We ran PET-OMAD-S (machine-learned potential) on NbW (I41/amd, No. 141) and found that its energy of formation is -0.02 eV/atom.
We ran DFT-PBEsol on RuIrCuPt (P4mm) and found that its energy of formation is -0.04 eV/atom.